First-principles data

## Y2GeSi2 (Immm, #71)
r2SCAN+D3(BJ)-ATM results
average DOS within approximately ±0.2 eV of the Fermi level: 0.267 states/eV per atom

## Pt4LaCa (Immm, #71)
optB88-vdW results
average DOS within approximately ±0.2 eV of the Fermi level: 0.818 states/eV per atom

## BaSbSi (P-6m2, #187)
r2SCAN results
average DOS within approximately ±0.2 eV of the Fermi level: 0.469 states/eV per atom
average Fermi velocity: 6.851 10⁵ m/s
isotropically averaged Drude plasma energy: 4.742 eV
ab-plane unscreened plasma frequency: 5.361 eV
intraband plasma energy for polarisation parallel to the c axis: 3.159 eV
⟨ρλ⟩ (orientational average): 18.19 10⁻¹⁶ Ω m²

## Os2BaO6 (P-31m, #162)
PBEsol results
average DOS within approximately ±0.2 eV of the Fermi level: 0.528 states/eV per atom
Hill-averaged shear modulus GH: 30.73 GPa
Young's modulus (Voigt–Reuss–Hill average): 83.49 GPa
single-crystal elastic constant C11: 198.1 GPa
single-crystal elastic constant C12: 138.6 GPa
single-crystal elastic constant C13: 61.52 GPa

## AuZrCl6 (P-1, #2), -3% biaxial strain in the (010) plane
HSE06+D3(BJ) results
average DOS within approximately ±0.2 eV of the Fermi level: 0.516 states/eV per atom
total energy per atom referenced to zero strain: 11.22 meV per atom
average in-plane stress (σxx + σyy)/2 (tensile > 0): -2.510 GPa

## In2Hf2N (R-3m, #166)
rev-vdW-DF2 results
average DOS within approximately ±0.2 eV of the Fermi level: 0.369 states/eV per atom

## ordered Ta1.5Nb0.5W (P4/mmm, #123)
optB88-vdW results
average DOS within approximately ±0.2 eV of the Fermi level: 0.987 states/eV per atom

## VZr2CN (C2, #5)
PBEsol results
average DOS within approximately ±0.2 eV of the Fermi level: 0.466 states/eV per atom
Hill-averaged shear modulus GH: 121.1 GPa
Young's modulus (Voigt–Reuss–Hill average): 306.9 GPa
ν_VRH: 0.267
polycrystalline longitudinal sound velocity: 7.558 km s⁻¹
speed of sound (shear waves, polycrystal): 4.260 km s⁻¹

## HgRb2F6 (Fm-3m, #225)
AM05 results
remark: doubtful: a missing or small moment may come from starting with too little spin, or none
average DOS within approximately ±0.2 eV of the Fermi level: 1.051 states/eV per atom

## PtTiZr (P4/nmm, #129)
HSE06 results
average DOS within approximately ±0.2 eV of the Fermi level: 0.428 states/eV per atom
Hill-averaged shear modulus GH: 60.46 GPa
Young's modulus (Voigt–Reuss–Hill average): 160.9 GPa
single-crystal elastic constant C11: 250.2 GPa
single-crystal elastic constant C12: 106.6 GPa
single-crystal elastic constant C13: 139.3 GPa

## ordered Ba0.5Sr0.5ZnIn (P-3m1, #164)
r2SCAN+SOC results
average DOS within approximately ±0.2 eV of the Fermi level: 0.423 states/eV per atom

## Sn2TlPtBa (Imm2, #44)
LDA results
average DOS within approximately ±0.2 eV of the Fermi level: 0.446 states/eV per atom